compound & symmetry & system & functional & remark & result \\
\hline
Ni$_{2}$Si & #62 & Cl$_{i}$ & r2SCAN + defect scattering theory & not checked against measurements & orientationally averaged specific residual resistivity (dilute limit) 34.2 μΩ cm per at.%; dρ_0,a/dc (c → 0) 33.1 μΩ cm per at.%; b-axis residual resistivity per atomic percent in the dilute limit 32.0 μΩ cm per at.%; residual resistivity increase per at.% of defects along [001], dilute limit 37.6 μΩ cm per at.% \\
gas-phase electron-impact dissociative ionization e + NClBr → NCl⁺ + Br + 2e & - & - & PBE0-D3(BJ)//ωB97X-D3(BJ) & not checked against measurements & thermochemical threshold E$_{th}$(0 K) 12.49 eV \\
polar orthorhombic (Pca21) ZrO2 with Mg on 6.25% of the cation sites and compensating vacancies on 3.12% of the O sites & - & (111) film at 0% biaxial strain, one quasi-random Zr30Mg2O62 cell, single domain, axis 1 the long one and 3 along the polarization as counted from fluorite & r2SCAN+rVV10 & not checked against measurements & piezoelectric tensor component e$_{33}$ -0.40 C/m2; piezoelectric tensor component e$_{31}$ 1.13 C/m2; piezoelectric tensor component e$_{32}$ -1.67 C/m2; piezoelectric tensor component e$_{15}$ 0.11 C/m2; piezoelectric tensor component e$_{24}$ 1.01 C/m2 \\
bare Mo(110) & - & reaction Hthd → thd* + H* (by O-H scission; Hthd = 2,2,6,6-tetramethyl-3,5-heptanedione (enol)), 1.54 nm² cell & optB88-vdW//r2SCAN+rVV10 & not checked against measurements & reaction energy with the products still adsorbed, referenced to the separated reactants -4.03 eV \\
W & #229 & Mg_W at the 1/2⟨111⟩ screw dislocation, 1/2⟨111⟩ dislocation, line along ⟨111⟩, one defect every 8.2 Å along the dislocation & PBEsol & - & shortest interatomic distance to Mg at the core 2.69 Å; Löwdin Q(Mg), core site 1.18 e; distance from the dislocation core center to the most stable site 1.5 Å; excess Voronoi volume of its most stable site in the clean dislocation core 3.4 % \\
third transition state in the aqueous cleavage of the Si-O bond of Si(OSi(OH)3)2F-OSi(OH)3 (a cluster model of SiO2) by water & - & 3 further explicit waters, in pure water, associative path; at this point: H transfer & ωB97M-V/SMD//B3LYP-D4 & - & Wiberg index of the scissile Si–O bond to the leaving group 0.42; charge of the central Si in Knizia's intrinsic atomic orbital scheme 1.93 e; IAO charge q(O) of the leaving atom -0.92 e \\
Zr(NMe2)4 adsorbed on Si(100)-(2×1), with one Cl on each dimer atom & - & coverage 0.85 per nm², intact & rev-vdW-DF2//r2SCAN+rVV10 & not checked against measurements; the gap nearly closes, so it's sensitive to the cell and method; at best metastable, as a reacted form is lower in r2SCAN+rVV10 & adsorbate binding energy E$_{b}$ (more negative = stronger binding) -0.56 eV \\
CH3CH2CH3 adsorbed on Si-terminated TiSi(210) (axes b < c < a) & - & - & r2SCAN+rVV10//rev-vdW-DF2 & the same calculation in rev-vdW-DF2 missed its lab check on binding energies & G$_{ads}$ (harmonic), 10 Pa, 200 °C 0.65 eV; G$_{ads}$ (harmonic), 10 Pa, 300 °C 0.87 eV; G$_{ads}$ (harmonic), 10 Pa, 400 °C 1.09 eV \\
InGaZnO4 & P2/m & vacancy of Ga next to interstitial H, Ga and Zn ordered in rows, charge -1, spin 1/2, about C1 symmetry, nucleus: In with 6 O at 2.12 to 2.26 Å, 4.76 Å from the atom with the most spin & PBEsol on HSE06 geometries & this charge is never the stable one; the isotropic part lacks core polarization & isotropic part of the ¹¹⁵In hyperfine interaction -16.9 MHz; anisotropic ¹¹⁵In hyperfine interaction constant b (A∥ = a + 2b) 0.52 MHz \\
amorphous HfO2 with 6.7 OH per nm² & - & reaction Ru(tmm)(CO)3 → Ru(tmm)(CO)2* + CO (Ru(tmm)(CO)3 = tricarbonyl(trimethylenemethane)ruthenium) at a full inhibitor layer of bis(dimethylamino)dimethylsilane (bound by SiMe2(NMe2)2 + H* → SiC4H12N* + C2H7N; 1.7 per nm²), less one molecule per cell,, 1.19 nm² cell & ωB97M-V//r2SCAN+rVV10 & not checked against measurements; one patch of a glass that a learned potential made & reaction energy with the products still adsorbed, referenced to the separated reactants -0.32 eV; overall reaction energy, separated reactants to separated products 0.15 eV \\
Ru & #194 & Mg$_{Ru}$ & LAK + defect scattering theory & - & orientationally averaged specific residual resistivity (dilute limit) 6.72 μΩ cm per at.% \\
Ce-substituted Pca2₁ ZrO$_{2}$, 9.38% of cation sites & - & σ = 0, Zr$_{29}$Ce$_{3}$O$_{64}$ SQS (one configuration), lowest path found for P reversal of 32 f.u., no constraint on the path & HSE06 on r2SCAN+rVV10 geometries & - & calculated E$_{gap}$ (at the transition state) 4.0 eV \\